Computed values

Crystal	Space group	Theory	Energy of mixing from CdTe and CdSe in the P63mc structure [meV/atom]
ordered CdTe0.5Se0.5	Pmc21	PET-OMat-S (machine-learned potential)	8.197